Simulation summary

Within rVV10, a neutral hydrogen interstitial in ordered Ge<sub>0.5</sub>SiSn<sub>0.5</sub>C (P3m1, trigonal) (calculated in a cell of 24 atoms) is found to have a N(E) within ~0.4 eV of E<sub>F</sub> of 0.081 states/eV per atom.